- Al2Te5 in C2/m, monoclinic: rev-vdW-DF2 E_form -0.32 eV per atom
- YSc2Cu6Al3 in C2/m, monoclinic: r2SCAN E_form -0.40 eV per atom
- ZnAl4 in R-3m, rhombohedral: r2SCAN E_form 0.02 eV per atom
- Ti9Ru15Ge8 in P42/nnm, tetragonal: r2SCAN E_form -0.72 eV per atom
- BaLaScO4 in Pnma, orthorhombic: HSE06 E_form -3.36 eV per atom
- Cs6Pb5GaBr18 in P-1: r2SCAN+rVV10 E_form -1.44 eV per atom
- CaSc2Se4 in P2/m, monoclinic: r2SCAN+rVV10 E_form -2.07 eV per atom
- MnFe4Al in Pmma: r2SCAN E_form -0.09 eV per atom
- NaLiAl3SbTe4 in P1: r2SCAN+rVV10 E_form -0.65 eV per atom
- Ca3PbS4 in Cmmm, orthorhombic: r2SCAN+rVV10 E_form -2.02 eV per atom
- ordered W0.5Mo0.5 in Cmme, orthorhombic: PBEsol E_form 0.00 eV per atom
- TlAg3MgTiO6 in P-6c2, hexagonal: HSE06 E_form -1.41 eV per atom
- Zn9O8(OH)F in Cm, monoclinic: HSE06+D3 E_form -1.53 eV per atom
- Zr4Ni3Ge in Pmm2, orthorhombic: PBEsol E_form -0.56 eV per atom
- KNa(HNO3)4(NO3)2 in P1: r2SCAN+rVV10 E_form -0.68 eV per atom
- Co19Ir5 in P-3m1, trigonal: r2SCAN E_form 0.02 eV per atom